Simulation summary

formula; symmetry; method; average interband ε₂ between 800 and 2500 nm
PtCd; P4/mmm; r2SCAN; 11
Pr₂Mo₂C₃; #14; r2SCAN; 29
SrCu₄Au₈; #139; r2SCAN; 56
TiSb₂; #12; r2SCAN; 26
ThRu₂Ge₂; #139; r2SCAN; 14
NbNiRhGa; #119; r2SCAN; 36
Bi₂AuO₅; #130; r2SCAN; 5.5
Nb₃Ga₂; #127; r2SCAN; 33
Pd₄B; #141; r2SCAN; 33
YZr₂Co₃; #123; r2SCAN; 19
LaNiC₂; #9; r2SCAN; 17
Mn₆NiPt; #123; r2SCAN; 24
Ni₃Rh; #12; r2SCAN; 55
CaZn₃Si₂; #12; r2SCAN; 26
Ca₂GaBiP; #11; r2SCAN+rVV10; 5.1
Y2Pd6Ge; P-3m1; r2SCAN; 28
Sc₂NiSi₂; #127; r2SCAN; 24
Cu₁₂GaAl₃; #123; r2SCAN; 5.6
SrYGa3; Cmcm; r2SCAN; 20
CaPd₂Au₃; #191; r2SCAN; 25
La₂Rh₃AgAs₄; #115; r2SCAN; 28
Rh₃Ge; #140; r2SCAN; 60
TiRhIrIn; I-4m2; r2SCAN; 14
Ca₂InSi₂; #127; r2SCAN; 23
CaRh₂Ge₂; #139; r2SCAN; 22
VCuSb; P4/nmm; r2SCAN; 22
Ba2InGa3; Cm; r2SCAN; 25
MgIr2Ge; P4/mmm; r2SCAN; 27
Sr₄InSnN₂; #38; r2SCAN+rVV10; 11
Ba₂CaPd₃Bi₄; #115; r2SCAN+rVV10; 24
YRh₂IrGa₄; #166; r2SCAN; 24
RuRh2Al8; Immm; r2SCAN; 17